Simulation summary

crystal	space group	functional	shear modulus (Hill average) [GPa]	Young's modulus (Hill average) [GPa]	elastic constant C11 [GPa]	elastic constant C12 [GPa]	elastic constant C13 [GPa]	elastic constant C33 [GPa]
NiAu5Ag2	I4/mmm, No. 139	SevenNet-0 (machine-learned potential)	7.99	23.47	133.4	116.7	115.5	151.6